First-principles data

1. surface-hydroxylated m-HfO₂(001) (7.6 OH_br/nm²), surface O atom (bonded to 2 Hf, and to Sn of the adsorbate; 0.1 Å below the adsorbate-free surface's top heavy atom) beside reacted Sn(NMe2)4 (turned into C8H25N4Sn (with H from the slab, on Hf and O)), adsorption density 0.95 nm⁻²: r2SCAN+rVV10 (remark: other products may be lower) O–Hf bond length 2.08 Å, surface–adsorbate O–Sn bond length 2.13 Å